Calculated properties

Crystal & Space group & Case & Theory & Electronic density of states near the Fermi level (within about 0.4 eV) [states/eV per atom] \\
\hline
intermetallic Ca6Pd5 & #12 & Pt substitutional on Pd (site 1 of 3), 1 in 15 & r2SCAN & 0.357 \\
SnSi4C2Ge3 & #8 & neutral C antisite on the Si site (next to 1 C), 30-atom cell & r2SCAN & 0.137 \\
In8P7As & #47 & neutral native P interstitial, 32-atom cell & HSE12s & 0.211 \\
perovskite LiNiH3 & - & - & LDA & 0.151 \\
intermetallic Nb6PtAg & #200 & Au substitutional on Pt, 1 in 4 & AM05 & 1.097 \\
intermetallic ScRuGa & #189 & neutral Sc-site vacancy, 27-atom cell & rMS-RPBEl & 0.550 \\
intermetallic Y2Pd5Cu5 & #47 & Zr substitutional on Y (18-fold site), 1 in 4 & mBEEF & 0.381 \\
Cr3Si-type Nb3Si & - & - & HSE06 & 0.890 \\